Simulation summary

With HSE06, we obtain for hexagonal Nb₂Ti (#194) (remark: doubtful: the cell and its end members may not have kept one structure) an enthalpy of mixing ΔH_mix with respect to pure P6/mmm titanium and P6/mmm niobium of 12.55 meV/atom.